Calculated properties

crystal & system & method & electron affinity (EA) [eV] \\
\hline
W5S7Se3 & Sb substituting for S (site 3 of 7) in a sheet, 1 in 14 & GGA-PBEsol & 5.25 \\